Computed values

tetragonal intermetallic Ba₂CaPd₃Bi₄ [P-4m2, No. 115], V(Ba)× defect, 30-atom cell, from the pure elements | HSE06 hybrid DFT (remark: doubtful: it includes the strain energy of another functional's geometry) | E_form: 3.9 eV